{"formula": "AgZn", "sg": "P4/mmm, #123", "case": "under +4.5% shear between [110] and [001]", "xc": "LDA+SOC", "density of states within about 0.2 eV of the Fermi energy [states/eV per atom]": 0.243, "⟨vF⟩ [10⁵ m/s]": 14.32}
{"formula": "K2AgF4", "sg": "I4/mmm", "case": "+1.5% biaxial strain in the (110) plane", "xc": "MS2", "density of states within about 0.2 eV of the Fermi energy [states/eV per atom]": 0.324}
{"formula": "ordered KTa0.5Nb0.5S3", "sg": "Pmm2, #25", "xc": "PBEsol", "density of states within about 0.2 eV of the Fermi energy [states/eV per atom]": 0.135}
{"formula": "Ge2Al2Te5", "sg": "P-3m1, #164", "xc": "LDA", "remark": "doubtful", "density of states within about 0.2 eV of the Fermi energy [states/eV per atom]": 0.146}
{"formula": "NbRu2Al", "sg": "Fm-3m, #225", "xc": "RPBE", "density of states within about 0.2 eV of the Fermi energy [states/eV per atom]": 0.067}
{"formula": "Mo6GaAs", "sg": "Pm-3, #200", "case": "under biaxial strain of +1% in the (001) plane", "xc": "PBE", "remark": "doubtful", "density of states within about 0.2 eV of the Fermi energy [states/eV per atom]": 0.482}
{"formula": "B2 WMo", "sg": "Pm-3m", "case": "+1.5% biaxial strain in the (001) plane", "xc": "r2SCAN", "density of states within about 0.2 eV of the Fermi energy [states/eV per atom]": 0.484, "E(ε) − E(0) [meV atom⁻¹]": 12.51, "average in-plane stress (σxx + σyy)/2 (tensile > 0) [GPa]": 8.451}
{"formula": "RuCoNiSi6", "sg": "P3m1, #156", "case": "under biaxial strain of -0.75% in the (0001) plane", "xc": "PBE", "density of states within about 0.2 eV of the Fermi energy [states/eV per atom]": 0.386, "E(ε) − E(0) [meV atom⁻¹]": 1.035, "average in-plane stress (σxx + σyy)/2 (tensile > 0) [GPa]": -1.565}
{"formula": "Nb5Al2C3", "sg": "R-3m, #166", "case": "under biaxial strain of +2.25% in the (0001) plane", "xc": "PBEsol", "density of states within about 0.2 eV of the Fermi energy [states/eV per atom]": 0.358, "average in-plane stress (σxx + σyy)/2 (tensile > 0) [GPa]": 7.631}
{"formula": "Ta2F", "sg": "C2/m, #12", "xc": "PBEsol", "remark": "doubtful: it relaxed to a cell whose proportions differ from the given one's by over 8%", "density of states within about 0.2 eV of the Fermi energy [states/eV per atom]": 0.609, "⟨vF⟩ [10⁵ m/s]": 5.038}
{"formula": "indium", "sg": "Pm-3m, #221", "xc": "PBEsol", "density of states within about 0.2 eV of the Fermi energy [states/eV per atom]": 0.532, "⟨vF⟩ [10⁵ m/s]": 13.68}
{"formula": "K2PdF4", "sg": "I4/mmm", "xc": "PBE", "density of states within about 0.2 eV of the Fermi energy [states/eV per atom]": 0.243}
{"formula": "TiTaC2", "sg": "P4/mmm, #123", "xc": "LDA", "density of states within about 0.2 eV of the Fermi energy [states/eV per atom]": 0.293, "⟨vF⟩ [10⁵ m/s]": 6.808}
{"formula": "Si3CGe2", "sg": "P3m1, #156", "case": "under biaxial strain of +3% in the (0001) plane", "xc": "PBE", "density of states within about 0.2 eV of the Fermi energy [states/eV per atom]": 0.091}
{"formula": "CoPtSi2", "sg": "Pmc2_1, #26", "case": "under +1.12% shear between [100] and [010]", "xc": "PBEsol", "density of states within about 0.2 eV of the Fermi energy [states/eV per atom]": 0.230, "E(ε) − E(0) [meV atom⁻¹]": 0.648, "shear stress [GPa]": 1.415}
{"formula": "Mo5Ag2", "sg": "Fmmm", "case": "-0.75% biaxial strain in the (001) plane", "xc": "PBEsol", "density of states within about 0.2 eV of the Fermi energy [states/eV per atom]": 0.675, "E(ε) − E(0) [meV atom⁻¹]": 2.655, "average in-plane stress (σxx + σyy)/2 (tensile > 0) [GPa]": -3.453}